Simulation summary

At the r2SCAN meta-GGA level, an O atom (bonded to 1 In, 1 Ga and 2 Zn; 3.31 Å from the defect) at interstitial H (charge -1; as a hydroxyl; nearest metals Ga at 2.6 Å, Ga at 2.7 Å, Zn at 2.8 Å, In at 2.9 Å and In at 3.0 Å) in InGaZnO4 (amorphous, low density, 5.53 g/cm³) (remark: not checked against measurements; a learned potential made the glass; metals trap two of the electrons, and in HSE06 such forms are almost never as stable as charge +1; includes a lasting rearrangement of the glass; without the cell's charged background, about 0.2 eV higher per unit of positive charge; with the core hole its sign may differ) shows an initial-state ΔBE(O 1s) vs. the O mean in the defect-free film of 0.41 eV and an initial-state chemical shift of the O 1s XPS binding energy from the same atom's defect-free value of -0.03 eV.